Computed values

In3GaAl2Sb6 (Cm), Cm order with 50% unlike pairs | PET-MAD-S 1.6 (machine-learned potential) | ΔE_f: -0.23 eV per atom
MgCd2Zn3Te6 (P3m1) | r²SCAN+D3(BJ) (remark: doubtful: it includes the strain energy of another functional's geometry) | ΔE_f: -0.59 eV per atom
CrNi2 (Pnma) | TM (remark: doubtful: it includes the strain energy of another functional's geometry) | ΔE_f: 0.06 eV per atom
Cd2Zn3S3Te2 (R3m) | DFT-PBEsol | ΔE_f: -0.55 eV per atom
Hf2TaNiSi4 (Pmm2) | DFT-HSE06 (remark: doubtful: it includes the strain energy of another functional's geometry) | ΔE_f: -0.38 eV per atom
K2Pd (P6/mmm) | LAK | ΔE_f: 0.10 eV per atom
W2Mo2P5As3 (Cm) | optB88-vdW (remark: doubtful: it includes the strain energy of another functional's geometry) | ΔE_f: -0.27 eV per atom
CaMgGa2Al (I-4m2) | DFT-r2SCAN | ΔE_f: -0.42 eV per atom
VMoFe2As4 (Pm) | DFT-r2SCAN | ΔE_f: -0.27 eV per atom
Cu3As2O8 (P-1) | DFT-PBEsol (remark: not the ground state) | ΔE_f: -0.91 eV per atom; vs measured: Cu3As2O8 (P21/c): formation enthalpy = -1522.6 kJ/mol (298 K)
HgZn4S3Se2 (Imm2) | AM05 (remark: doubtful: it includes the strain energy of another functional's geometry) | ΔE_f: -0.59 eV per atom
Ti5Rh4Pt (P4/mmm) | DFT-r2SCAN | ΔE_f: -0.82 eV per atom
Pd2CuSn (Fm-3m) | r²SCAN+rVV10 | ΔE_f: -0.41 eV per atom
Mo2PtCo5 (Amm2) | revTPSS (remark: doubtful: it includes the strain energy of another functional's geometry) | ΔE_f: -0.06 eV per atom
Re3VS6Se2 (P3m1) | DFT (LDA) (remark: doubtful: it includes the strain energy of another functional's geometry) | ΔE_f: -0.48 eV per atom
BaSn (P6_3/mmc) | vdW-DF-C09 | ΔE_f: -0.58 eV per atom
Pb2Lu2O5 (P4/mmm) | DFT-HSE06 | ΔE_f: -2.17 eV per atom
C4H9PO4Te (Pc) | r²SCAN+D3(BJ) | ΔE_f: -0.45 eV per atom
Sc2Co3Al (P6_3/mmc) | DFT-r2SCAN (remark: doubtful: a missing or small moment may come from starting with too little spin, or none) | ΔE_f: -0.33 eV per atom
CuScSeTe (R3m) | DFT (LDA) | ΔE_f: -0.73 eV per atom
tetragonal rutile SnO2 | RPA@r²SCAN | ΔE_f: -1.93 eV per atom; vs measured: formation enthalpy = -577.63 kJ/mol, or -1.9956 eV/atom (tetragonal, 298 K)
Ge3Si (Pmma) | WC (remark: doubtful: it includes the strain energy of another functional's geometry) | ΔE_f: 0.02 eV per atom
TaNi6As (P4/mmm) | DFT-PBEsol | ΔE_f: -0.28 eV per atom
Ag2Hg2TiS4 (I-42m) | DFT-HSE06 (remark: doubtful: it relaxed to a cell whose proportions differ from the given one's by over 8%) | ΔE_f: -0.29 eV per atom
KAuO2 (Cmcm) | MACE-MPA-0 (machine-learned potential) | ΔE_f: -0.93 eV per atom
TaCo (Pm-3m) | MACE-MPA-0 (machine-learned potential) (remark: not the ground state) | ΔE_f: -0.10 eV per atom
Cd2STe (R3m), ordered, space group R3m, 12% unlike pairs | DFT-HSE06 | ΔE_f: -0.62 eV per atom
KMg2Zn2Bi3 (R-3m) | PET-MAD-S 1.6 (machine-learned potential) | ΔE_f: -0.30 eV per atom
La2RhIn4Si2 (I4/mmm) | r²SCAN+rVV10 (remark: doubtful: it includes the strain energy of another functional's geometry) | ΔE_f: -0.58 eV per atom
TaV2MoO6 (R3) | DFT (LDA) (remark: doubtful: it includes the strain energy of another functional's geometry) | ΔE_f: -2.55 eV per atom
Ti6ScInN2 (P4/mmm) | DFT-r2SCAN | ΔE_f: -0.88 eV per atom
ScPd2 (Fd-3m) | TPSS | ΔE_f: -0.65 eV per atom